Relaxed structures from a DFT study of interstitial Pt in GaAs (F-43m)

They can include metastable forms and reference structures, such as a clean host or a free molecule. Learned potentials proposed many of the starting structures, and made any amorphous part.

A periodic cell (As108Ga108Pt), relaxed in HSE06:
217
Lattice="0 0 -17.0037 17.0042 0 0 0 -17.0043 0" pbc="T T T"
Ga 5.668 -16.996 -16.994
Ga 2.832 -14.17 -16.998
Ga 8.505 -14.171 -17.001
Ga 5.671 -11.35 -16.993
Ga 11.337 -11.339 -17.001
Ga 17.002 -11.335 -17
Ga 2.836 -8.502 -17.002
Ga 8.515 -8.505 -16.993
Ga 14.161 -8.502 -16.994
Ga 11.336 -5.667 -16.998
Ga 16.99 -5.664 -16.989
Ga 2.83 -2.821 -16.989
Ga 8.501 -2.832 -17
As 1.414 -15.592 -15.592
As 7.087 -15.581 -15.58
As 12.753 -15.587 -15.587
As 4.252 -12.76 -15.582
As 9.919 -12.754 -15.585
As 15.585 -12.754 -15.587
As 1.418 -9.92 -15.586
As 7.091 -9.926 -15.589
As 12.747 -9.922 -15.58
As 4.251 -7.086 -15.585
As 9.926 -7.086 -15.582
As 15.578 -7.086 -15.579
As 7.086 -4.253 -15.587
As 1.412 -4.246 -15.582
As 12.757 -4.248 -15.592
As 4.251 -1.408 -15.579
As 9.92 -1.415 -15.587
As 15.586 -1.416 -15.587
Ga 2.832 -16.998 -14.17
Ga 5.671 -14.166 -14.163
Ga 11.337 -14.171 -14.17
Ga 17.002 -14.178 -14.177
Ga 2.835 -11.342 -14.173
Ga 8.504 -11.338 -14.166
Ga 14.169 -11.339 -14.17
Ga 5.674 -8.508 -14.177
Ga 11.331 -8.506 -14.163
Ga 17.002 -8.504 -14.172
Ga 2.831 -5.666 -14.171
Ga 8.508 -5.669 -14.173
Ga 14.163 -5.667 -14.17
Ga 5.669 -2.833 -14.172
Ga 11.343 -2.832 -14.177
Ga 17.001 -2.831 -14.167
Ga 8.504 0.001 -14.17
Ga 14.17 0 -14.17
As 4.252 -15.584 -12.758
As 9.919 -15.586 -12.753
As 15.585 -15.587 -12.754
As 1.418 -12.765 -12.764
As 12.751 -12.754 -12.753
As 4.258 -9.928 -12.765
As 15.587 -9.922 -12.756
As 1.412 -7.083 -12.757
As 7.094 -7.092 -12.765
As 12.749 -7.086 -12.758
As 9.931 -4.252 -12.764
As 4.249 -4.247 -12.757
As 15.577 -4.248 -12.757
As 1.413 -1.407 -12.758
As 7.088 -1.417 -12.756
As 12.753 -1.415 -12.754
As 7.085 -12.747 -12.746
As 9.912 -9.92 -12.746
Ga -0.001 -11.354 -11.353
Ga 2.843 -8.506 -11.362
Ga 5.672 -5.677 -11.362
Ga 8.52 -2.833 -11.353
Ga 5.67 -16.997 -11.346
Ga 17.002 -17.001 -11.335
Ga 2.835 -14.176 -11.341
Ga 8.504 -14.168 -11.337
Ga 14.169 -14.171 -11.338
Ga 5.673 -11.327 -11.326
Ga 11.333 -11.338 -11.337
Ga 8.492 -8.507 -11.326
Ga 14.162 -8.505 -11.346
Ga 11.341 -5.669 -11.341
Ga 16.989 -5.671 -11.345
Ga 2.837 -2.819 -11.345
Ga 14.166 -2.832 -11.335
Ga 11.336 0.001 -11.338
As 1.444 -9.954 -9.952
As 4.243 -7.077 -9.954
As 7.119 -4.278 -9.952
As 1.419 -15.588 -9.92
As 7.091 -15.59 -9.925
As 12.747 -15.581 -9.922
As 4.258 -12.766 -9.929
As 15.587 -12.757 -9.922
As 9.913 -12.747 -9.92
As 7.059 -9.893 -9.893
As 12.755 -9.926 -9.925
As 9.932 -7.092 -9.928
As 15.576 -7.093 -9.93
As 12.753 -4.253 -9.92
As 1.369 -4.203 -9.948
As 4.258 -1.406 -9.93
As 9.923 -1.417 -9.922
As 15.576 -1.406 -9.92
Ga 16.979 -8.585 -8.58
Ga 2.79 -5.623 -8.614
Ga 5.75 -2.81 -8.58
Ga 8.514 -16.996 -8.504
Ga 14.161 -16.996 -8.502
Ga 5.674 -14.179 -8.507
Ga 11.331 -14.165 -8.505
Ga 17.002 -14.174 -8.503
Ga 2.843 -11.365 -8.506
Ga 8.493 -11.327 -8.507
Ga 14.161 -11.349 -8.504
Ga 5.628 -8.462 -8.46
Ga 11.344 -8.508 -8.507
Ga 8.531 -5.677 -8.506
Ga 14.17 -5.67 -8.5
Ga 11.34 -2.832 -8.503
Ga 16.981 -2.811 -8.483
Ga 2.836 0 -8.501
As 4.251 -15.586 -7.085
As 9.925 -15.584 -7.086
As 15.578 -15.581 -7.085
As 1.413 -12.759 -7.083
As 7.095 -12.766 -7.092
As 12.749 -12.76 -7.085
As 4.244 -9.958 -7.078
As 9.932 -9.929 -7.092
As 15.574 -9.934 -7.091
As 1.257 -7.109 -7.135
As 7.123 -7.078 -7.078
As 12.752 -7.086 -7.085
As 9.924 -4.247 -7.083
As 15.562 -4.235 -7.08
As 4.275 -4.094 -7.132
As 1.401 -1.393 -7.08
As 7.099 -1.405 -7.091
As 12.746 -1.408 -7.085
Pt 3.526 -6.365 -6.345
Ga 11.337 -16.998 -5.666
Ga 16.99 -16.991 -5.663
Ga 2.832 -14.174 -5.665
Ga 8.508 -14.175 -5.668
Ga 14.164 -14.171 -5.666
Ga 5.673 -11.365 -5.676
Ga 11.34 -11.342 -5.668
Ga 16.99 -11.347 -5.671
Ga 8.53 -8.507 -5.676
Ga 14.169 -8.502 -5.669
Ga 11.339 -5.666 -5.665
Ga 16.966 -5.664 -5.666
Ga 2.829 -2.797 -5.666
Ga 8.513 -2.82 -5.671
Ga 14.156 -2.82 -5.663
Ga 5.667 0 -5.669
Ga 2.794 -8.617 -5.624
Ga 5.781 -5.629 -5.624
As 7.086 -15.587 -4.253
As 9.93 -12.765 -4.252
As 7.12 -9.954 -4.277
As 12.753 -9.92 -4.253
As 1.435 -4.27 -4.268
As 1.411 -15.583 -4.246
As 12.757 -15.591 -4.248
As 4.249 -12.758 -4.247
As 15.578 -12.757 -4.248
As 1.37 -9.943 -4.207
As 9.923 -7.084 -4.247
As 15.564 -7.079 -4.238
As 7.109 -4.204 -4.207
As 12.749 -4.246 -4.246
As 4.245 -1.394 -4.238
As 9.923 -1.408 -4.248
As 15.589 -1.419 -4.247
As 4.293 -7.125 -4.083
Ga 2.83 -16.992 -2.821
Ga 8.501 -17.001 -2.831
Ga 5.669 -14.174 -2.831
Ga 11.343 -14.177 -2.831
Ga 17.001 -14.169 -2.83
Ga 8.52 -11.354 -2.831
Ga 2.837 -11.345 -2.821
Ga 14.167 -11.335 -2.831
Ga 5.752 -8.587 -2.803
Ga 11.339 -8.504 -2.831
Ga 16.981 -8.481 -2.81
Ga 2.832 -5.666 -2.793
Ga 8.51 -5.672 -2.821
Ga 14.157 -5.664 -2.821
Ga 0.015 -2.85 -2.849
Ga 5.647 -2.811 -2.811
Ga 11.334 -2.831 -2.83
Ga 14.174 -0.004 -2.831
As 4.251 -15.581 -1.409
As 9.92 -15.587 -1.415
As 15.586 -15.588 -1.415
As 1.413 -12.756 -1.41
As 7.088 -12.757 -1.417
As 12.753 -12.755 -1.415
As 4.258 -9.934 -1.403
As 9.923 -9.922 -1.416
As 15.576 -9.919 -1.407
As 1.402 -7.079 -1.392
As 7.099 -7.092 -1.403
As 12.746 -7.085 -1.409
As 4.245 -4.236 -1.392
As 9.922 -4.248 -1.409
As 15.59 -4.249 -1.42
As 1.414 -1.42 -1.42
As 7.085 -1.406 -1.407
As 12.753 -1.416 -1.415
Ga 14.17 -14.171 0.001
Ga 5.668 -5.67 0.001
Ga 14.175 -2.833 -0.004
Ga 11.337 0 0.001
Ga 17.002 -0.005 -0.004

A periodic cell (As108Ga108Pt, charge +1, net moment 1 μB), relaxed in HSE06:
217
Lattice="0 0 -17.0037 17.0042 0 0 0 -17.0043 0" pbc="T T T"
Ga 14.138 -8.563 -16.998
Ga 2.847 -8.525 -16.988
Ga 8.501 -8.509 -17.002
Ga 11.307 -5.674 -16.998
Pt 16.582 -3.603 -16.304
As 1.428 -15.567 -15.593
As 7.102 -15.569 -15.583
As 12.735 -15.573 -15.591
As 4.258 -12.75 -15.587
As 9.912 -12.752 -15.584
As 15.585 -12.754 -15.586
As 1.42 -9.935 -15.586
As 7.091 -9.927 -15.585
As 12.728 -9.948 -15.573
As 15.55 -7.156 -15.581
As 4.274 -7.105 -15.587
As 9.909 -7.094 -15.578
As 7.093 -4.252 -15.586
As 12.724 -4.255 -15.582
As 4.311 -1.372 -15.586
As 9.914 -1.413 -15.588
As 15.546 -1.308 -15.601
As 1.715 -4.195 -15.507
Ga 2.857 -16.979 -14.194
Ga 8.501 -17.002 -14.166
Ga -0.001 -14.168 -14.171
Ga 5.676 -14.163 -14.169
Ga 11.324 -14.162 -14.163
Ga 2.84 -11.346 -14.164
Ga 8.506 -11.335 -14.164
Ga 14.165 -11.349 -14.162
Ga 5.684 -8.521 -14.16
Ga 11.336 -8.501 -14.162
Ga 17.002 -8.541 -14.168
Ga 8.497 -5.676 -14.162
Ga 14.184 -5.652 -14.189
Ga 5.683 -2.834 -14.169
Ga 11.308 -2.838 -14.163
Ga 14.078 -16.975 -14.106
Ga 2.897 -5.778 -14.064
Ga 16.914 -2.718 -14.002
As 4.259 -15.579 -12.751
As 15.588 -15.593 -12.754
As 1.415 -12.757 -12.751
As 12.764 -7.075 -12.763
As 9.915 -15.587 -12.748
As 12.749 -12.76 -12.745
As 7.088 -12.749 -12.749
As 4.25 -9.924 -12.749
As 9.922 -9.92 -12.748
As 15.579 -9.932 -12.744
As 1.386 -7.119 -12.722
As 7.087 -7.094 -12.745
As 4.278 -4.256 -12.734
As 9.91 -4.259 -12.744
As 15.558 -4.257 -12.698
As 1.466 -1.385 -12.733
As 7.09 -1.418 -12.747
As 12.722 -1.442 -12.723
Ga -0.001 -16.996 -11.321
Ga 11.318 -17 -11.318
Ga 2.837 -14.167 -11.335
Ga 8.5 -14.169 -11.332
Ga 14.166 -14.174 -11.329
Ga 0 -11.342 -11.331
Ga 5.67 -11.338 -11.331
Ga 11.335 -11.338 -11.331
Ga 2.836 -8.521 -11.317
Ga 8.506 -8.509 -11.329
Ga 14.166 -8.5 -11.338
Ga 5.688 -5.678 -11.315
Ga 11.337 -5.675 -11.337
Ga 17.001 -5.67 -11.304
Ga 2.85 -2.85 -11.319
Ga 8.502 -2.836 -11.327
Ga 14.144 -2.84 -11.289
Ga 5.672 0.001 -11.336
As 1.421 -15.581 -9.916
As 7.084 -15.586 -9.918
As 12.751 -15.591 -9.914
As 4.251 -12.753 -9.917
As 9.918 -12.753 -9.917
As 15.586 -12.756 -9.919
As 1.414 -9.929 -9.909
As 7.085 -9.921 -9.916
As 12.753 -9.917 -9.92
As 4.25 -7.089 -9.915
As 9.922 -7.089 -9.918
As 15.58 -7.093 -9.908
As 1.42 -4.252 -9.908
As 7.093 -4.252 -9.909
As 12.733 -4.262 -9.896
As 4.258 -1.416 -9.917
As 9.912 -1.419 -9.907
As 15.588 -1.417 -9.913
Ga 8.497 -17.001 -8.497
Ga -0.001 -14.165 -8.502
Ga 5.669 -14.169 -8.502
Ga 11.334 -14.169 -8.501
Ga 2.837 -11.34 -8.497
Ga 8.502 -11.338 -8.5
Ga 14.167 -11.336 -8.505
Ga 0 -8.507 -8.497
Ga 5.669 -8.506 -8.5
Ga 11.335 -8.506 -8.5
Ga 2.839 -5.673 -8.495
Ga 8.508 -5.673 -8.5
Ga 14.165 -5.674 -8.492
Ga 0.002 -2.831 -8.495
Ga 5.674 -2.834 -8.5
Ga 11.328 -2.833 -8.489
Ga 2.838 0.001 -8.504
Ga 14.17 0.001 -8.496
As 4.252 -15.585 -7.088
As 9.919 -15.586 -7.086
As 15.586 -15.579 -7.092
As 1.419 -12.754 -7.085
As 7.085 -12.753 -7.085
As 12.751 -12.75 -7.089
As 4.251 -9.919 -7.084
As 9.918 -9.92 -7.085
As 15.586 -9.923 -7.086
As 1.415 -7.087 -7.083
As 7.087 -7.088 -7.088
As 12.75 -7.091 -7.079
As 4.257 -4.251 -7.088
As 9.914 -4.253 -7.083
As 15.586 -4.252 -7.086
As 1.421 -1.412 -7.088
As 7.083 -1.415 -7.083
As 12.754 -1.419 -7.082
Ga 0.007 -16.987 -5.683
Ga 5.669 -16.999 -5.67
Ga 11.338 -17.001 -5.671
Ga 2.839 -14.168 -5.671
Ga 8.503 -14.169 -5.67
Ga 14.169 -14.165 -5.675
Ga -0.001 -11.339 -5.674
Ga 5.669 -11.335 -5.67
Ga 11.333 -11.338 -5.671
Ga 2.837 -8.501 -5.669
Ga 8.5 -8.505 -5.67
Ga 14.165 -8.513 -5.67
Ga -0.001 -5.666 -5.672
Ga 5.675 -5.668 -5.673
Ga 11.326 -5.673 -5.674
Ga 2.847 -2.826 -5.68
Ga 8.505 -2.831 -5.674
Ga 14.175 -2.834 -5.669
As 1.422 -15.582 -4.257
As 7.086 -15.584 -4.255
As 12.752 -15.579 -4.259
As 4.253 -12.751 -4.255
As 9.918 -12.752 -4.253
As 15.586 -12.75 -4.26
As 1.422 -9.925 -4.26
As 7.083 -9.918 -4.252
As 4.256 -7.083 -4.255
As 9.915 -7.089 -4.251
As 15.59 -7.092 -4.251
As 7.097 -4.253 -4.262
As 1.425 -4.244 -4.271
As 12.741 -4.25 -4.26
As 4.255 -1.412 -4.255
As 9.919 -1.413 -4.259
As 15.591 -1.395 -4.273
As 12.75 -9.924 -4.249
Ga 14.181 -16.986 -2.85
Ga 14.074 -5.757 -2.868
Ga 2.852 -5.641 -2.855
Ga 0.018 -2.807 -2.879
Ga 5.695 -2.823 -2.858
Ga 2.837 -16.999 -2.839
Ga 8.507 -16.998 -2.843
Ga 0.006 -14.158 -2.849
Ga 5.67 -14.168 -2.841
Ga 11.337 -14.167 -2.838
Ga 2.839 -11.337 -2.837
Ga 8.495 -11.341 -2.838
Ga 14.168 -11.344 -2.839
Ga -0.001 -8.523 -2.844
Ga 5.671 -8.501 -2.835
Ga 11.315 -8.523 -2.84
Ga 8.501 -5.67 -2.836
Ga 11.326 -2.833 -2.84
As 15.516 -4.217 -1.546
As 4.257 -15.583 -1.423
As 9.914 -15.576 -1.424
As 15.59 -15.567 -1.434
As 1.422 -12.752 -1.423
As 7.082 -12.754 -1.42
As 12.752 -12.755 -1.417
As 4.257 -9.922 -1.419
As 9.908 -9.931 -1.415
As 15.587 -9.93 -1.419
As 1.465 -7.11 -1.449
As 7.088 -7.089 -1.416
As 12.717 -7.123 -1.388
As 4.294 -4.25 -1.444
As 9.915 -4.249 -1.42
As 1.425 -1.416 -1.416
As 7.096 -1.409 -1.425
As 12.733 -1.38 -1.443
Ga 16.883 -5.869 -0.142
Ga 0.018 -16.962 -0.022
Ga 5.706 -16.97 -0.013
Ga 11.319 -16.991 -0.001
Ga 2.849 -14.159 -0.008
Ga 8.505 -14.159 -0.004
Ga 14.172 -14.168 -0.001
Ga 11.324 -11.35 -0.002
Ga 0.001 -11.347 -0.004
Ga 5.674 -11.338 0
Ga 5.682 -5.667 0.002
Ga 2.95 -2.769 -0.044
Ga 8.502 -2.83 -0.004
Ga 14.073 -2.82 -0.015

A periodic cell (As108Ga108Pt), relaxed in HSE06:
217
Lattice="0 0 -17.0037 17.0042 0 0 0 -17.0043 0" pbc="T T T"
Ga 11.328 -16.99 -17
Ga 14.172 -14.171 -17.001
Ga 2.848 -8.512 -17
Ga 14.167 -8.532 -16.994
Ga 5.67 -5.669 -17.001
Ga 11.311 -5.673 -16.994
Pt 16.328 -3.53 -16.309
As 1.431 -15.566 -15.592
As 7.093 -15.579 -15.586
As 12.743 -15.577 -15.579
As 9.915 -12.751 -15.585
As 15.588 -12.753 -15.586
As 4.26 -12.748 -15.586
As 1.422 -9.925 -15.588
As 7.091 -9.927 -15.585
As 12.744 -9.933 -15.579
As 4.266 -7.101 -15.579
As 9.908 -7.095 -15.579
As 15.595 -7.125 -15.593
As 7.088 -4.253 -15.586
As 12.719 -4.245 -15.594
As 4.277 -1.403 -15.592
As 9.916 -1.414 -15.588
As 15.539 -1.261 -15.562
As 1.586 -4.293 -15.545
Ga 2.858 -16.983 -14.19
Ga 0 -14.171 -14.17
Ga 5.678 -14.163 -14.169
Ga 11.326 -14.164 -14.167
Ga 2.837 -11.341 -14.168
Ga 8.51 -11.333 -14.166
Ga 14.166 -11.346 -14.163
Ga 5.679 -8.517 -14.166
Ga 11.347 -8.494 -14.164
Ga 16.997 -8.532 -14.164
Ga 8.495 -5.675 -14.163
Ga 14.212 -5.629 -14.209
Ga 5.671 -2.837 -14.17
Ga 11.311 -2.844 -14.165
Ga 8.501 0 -14.168
Ga 14.093 -16.981 -14.087
Ga 2.866 -5.754 -14.084
Ga 0.044 -2.796 -14.056
As 4.262 -15.578 -12.753
As 1.416 -12.754 -12.751
As 9.927 -9.914 -12.752
As 12.78 -7.06 -12.778
As 7.086 -1.42 -12.751
As 9.917 -15.589 -12.749
As 15.582 -15.576 -12.738
As 12.748 -12.757 -12.746
As 7.092 -12.748 -12.75
As 4.252 -9.924 -12.749
As 15.581 -9.933 -12.742
As 1.392 -7.121 -12.717
As 7.084 -7.093 -12.746
As 4.266 -4.259 -12.737
As 9.908 -4.259 -12.743
As 15.595 -4.245 -12.714
As 1.462 -1.372 -12.729
As 12.721 -1.445 -12.718
Ga 17.002 -16.992 -11.324
Ga 2.838 -14.168 -11.336
Ga 8.503 -14.17 -11.333
Ga 14.169 -14.163 -11.323
Ga 0.001 -11.342 -11.329
Ga 5.671 -11.338 -11.333
Ga 11.336 -11.335 -11.333
Ga 2.838 -8.521 -11.317
Ga 8.507 -8.505 -11.333
Ga 14.166 -8.495 -11.344
Ga 5.68 -5.672 -11.322
Ga 11.347 -5.674 -11.345
Ga 16.997 -5.675 -11.307
Ga 2.848 -2.839 -11.327
Ga 8.499 -2.836 -11.33
Ga 14.167 -2.844 -11.306
Ga 5.672 0.001 -11.336
Ga 11.32 0 -11.318
As 1.421 -15.58 -9.914
As 7.086 -15.587 -9.917
As 12.751 -15.589 -9.915
As 4.254 -12.755 -9.917
As 9.919 -12.753 -9.918
As 15.587 -12.751 -9.912
As 1.417 -9.932 -9.907
As 7.088 -9.921 -9.918
As 12.753 -9.915 -9.924
As 4.252 -7.089 -9.914
As 9.927 -7.087 -9.925
As 15.581 -7.096 -9.905
As 1.422 -4.251 -9.914
As 7.091 -4.253 -9.911
As 12.744 -4.26 -9.906
As 4.259 -1.415 -9.915
As 9.909 -1.42 -9.906
As 15.59 -1.414 -9.913
Ga 2.839 -17.002 -8.503
Ga 0.003 -14.165 -8.5
Ga 5.67 -14.172 -8.5
Ga 11.335 -14.17 -8.501
Ga 2.838 -11.345 -8.494
Ga 8.503 -11.339 -8.5
Ga 14.168 -11.332 -8.506
Ga 0.001 -8.509 -8.497
Ga 5.671 -8.506 -8.5
Ga 11.336 -8.505 -8.504
Ga 2.837 -5.671 -8.498
Ga 8.51 -5.673 -8.506
Ga 14.166 -5.675 -8.493
Ga 0.004 -2.833 -8.498
Ga 5.675 -2.834 -8.501
Ga 11.332 -2.836 -8.496
Ga 8.496 0.001 -8.494
Ga 14.17 0.001 -8.498
As 4.253 -15.587 -7.084
As 9.918 -15.587 -7.085
As 15.588 -15.58 -7.091
As 1.421 -12.759 -7.08
As 7.086 -12.754 -7.084
As 12.751 -12.749 -7.09
As 4.254 -9.922 -7.084
As 9.919 -9.921 -7.086
As 15.587 -9.927 -7.088
As 1.416 -7.087 -7.084
As 7.092 -7.089 -7.09
As 12.748 -7.093 -7.082
As 4.26 -4.253 -7.091
As 9.915 -4.253 -7.088
As 15.588 -4.253 -7.086
As 1.423 -1.413 -7.089
As 7.08 -1.415 -7.08
As 12.753 -1.42 -7.084
Ga 0.005 -16.991 -5.681
Ga 2.838 -14.176 -5.663
Ga 8.502 -14.172 -5.667
Ga 14.171 -14.163 -5.676
Ga 0.003 -11.338 -5.674
Ga 5.67 -11.339 -5.667
Ga 11.335 -11.338 -5.669
Ga 2.838 -8.503 -5.671
Ga 8.503 -8.506 -5.668
Ga 14.169 -8.516 -5.676
Ga 0 -5.669 -5.668
Ga 5.678 -5.67 -5.676
Ga 11.327 -5.672 -5.675
Ga 2.848 -2.831 -5.68
Ga 8.503 -2.834 -5.674
Ga 14.172 -2.837 -5.668
Ga 5.665 0 -5.662
Ga 11.338 0.001 -5.671
As 7.085 -15.587 -4.252
As 12.753 -15.578 -4.261
As 4.253 -12.755 -4.252
As 9.918 -12.754 -4.252
As 15.587 -12.748 -4.259
As 1.421 -9.925 -4.259
As 7.086 -9.921 -4.252
As 12.751 -9.924 -4.25
As 4.262 -7.086 -4.261
As 9.917 -7.089 -4.25
As 15.582 -7.101 -4.263
As 7.093 -4.253 -4.26
As 12.743 -4.26 -4.262
As 1.431 -4.246 -4.273
As 9.915 -1.415 -4.26
As 15.593 -1.402 -4.275
As 1.421 -15.591 -4.248
As 4.249 -1.416 -4.247
Ga 14.19 -16.983 -2.856
Ga 14.093 -5.752 -2.858
Ga 2.858 -5.648 -2.856
Ga 0.002 -2.831 -2.871
Ga 8.506 -17.002 -2.837
Ga 0.005 -14.158 -2.847
Ga 5.665 -14.177 -2.835
Ga 11.338 -14.168 -2.836
Ga 2.839 -11.336 -2.837
Ga 8.496 -11.345 -2.835
Ga 14.17 -11.341 -2.835
Ga 5.672 -8.502 -2.835
Ga 11.32 -8.521 -2.834
Ga 17.002 -8.514 -2.848
Ga 8.501 -5.671 -2.835
Ga 5.684 -2.832 -2.847
Ga 11.328 -2.838 -2.849
Ga 2.82 -0.017 -2.817
As 15.539 -4.276 -1.575
As 1.462 -7.11 -1.463
As 12.725 -1.371 -1.464
As 4.249 -15.592 -1.419
As 9.915 -15.579 -1.42
As 15.593 -15.564 -1.433
As 1.423 -12.75 -1.422
As 7.08 -12.759 -1.419
As 12.753 -12.755 -1.415
As 4.259 -9.923 -1.42
As 9.909 -9.932 -1.415
As 15.59 -9.926 -1.42
As 7.086 -7.088 -1.415
As 12.721 -7.121 -1.39
As 9.916 -4.251 -1.421
As 4.276 -4.247 -1.432
As 1.4 -1.437 -1.398
As 7.091 -1.413 -1.422
Ga 0.002 -16.968 -0.004
Ga 5.684 -16.992 -0.003
Ga 2.848 -14.159 -0.003
Ga 8.502 -14.165 -0.001
Ga 0.004 -11.341 -0.002
Ga 5.675 -11.338 -0.001
Ga 11.332 -11.343 0.001
Ga 8.499 -8.509 0.001
Ga 0.044 -5.783 -0.039
Ga 2.875 -2.834 -0.001
Ga 8.501 -2.833 -0.002
Ga 14.059 -2.791 -0.044
